{"compound": "InGaZnO4 (amorphous, quench rate = 3 K/ps)", "system": "O atom (neighbours Ga at 1.78 Å (which has 4 O), Zn at 2.02 Å (4 O), In at 2.18 Å (5 O); 2.22 Å from the defect) at an O vacancy (charge +2; the missing O was bonded to 2 In and 1 Ga; nearest metals In at 2.5 Å, In at 2.6 Å, Ga at 2.6 Å, Ga at 3.2 Å and Zn at 3.2 Å), spectral broadening 1 eV, measured ZnO peak used as the energy calibration standard", "method": "r²SCAN with a full core hole", "remark": "such values missed their lab check; a learned potential made the glass", "oxygen K-edge XAS onset (0.25 Mb cross-section threshold) [eV]": 531.55, "centre of gravity of the oxygen K-edge X-ray absorption spectrum over 528–548 eV [eV]": 538.45, "oxygen K-edge absorption peak energy (1st of 4 peaks) [eV]": 534.2, "E_peak (O K-edge XAS, 2nd of 4 peaks) [eV]": 536.7, "position of the 3rd of 4 oxygen K-edge X-ray absorption peaks [eV]": 538.4, "4th peak energy in O K-XANES (of 4 peaks) [eV]": 543.7}